First-principles data

Q: What does r2SCAN+rVV10 give for an orthorhombic (Pca2_1) ZrO₂(001) ferroelectric capacitor with Ti-terminated TiN(111) electrodes at zero bias (8 cation planes thick, rock-salt TiN strained to fit the film, abrupt single-domain model, polarization counted from cubic fluorite, with 1/2 O added and 1/2 H added for each outermost cation at its top interface, polarized away from the top interface, at the interface that the polarization points toward) (remark: not checked against measurements; the film reconstructed here)?
A: The density of atomic contacts across the interface between film-side O and electrode-side Ti is 22.5 per nm², the min. contact length (film O to electrode Ti) is 2.01 Å, the average O–Ti contact length (O in the film, Ti in the electrode) is 2.16 Å, the density of atomic contacts across the interface between film-side Zr and electrode-side Ti is 23.8 per nm², the min. contact length (film Zr to electrode Ti) is 2.74 Å and the average Zr–Ti contact length (Zr in the film, Ti in the electrode) is 3.24 Å.